[r2SCAN+rVV10] dimerized Si(100) slab (2×1 reconstruction, one terminal H per dimer atom), gain peak (mostly the symmetric C-H stretch of CH3 bonded to O; the lower in wavenumber of 2 such) in the infrared difference spectrum (after less before, reacting groups only, field normal to the surface, 20 cm-1 line width) of the step Si-H* + SiPh(OMe)3 → Si-SiPh(OMe)2* + MeOH, 1.2 nm² surface cell (remark: the product may have lower forms): harmonic vibrational wavenumber ν̃ = 2966 cm-1
[ωB97M-V/SMD//B3LYP-D4 with no outer waters] aqueous conversion of [Ce(C4H2O4)(H2O)8]⁺ (capped square antiprismatic, doublet, ligand bound by 1 carboxyl O) to [Ce(C4H2O4)(H2O)6]⁺ (square antiprismatic, doublet, ligand bound by 2 carboxyl O), balanced by liquid water; ligand, in any protonation state: maleate (remark: not checked against measurements): ΔG° at 25 °C = -17.4 kJ/mol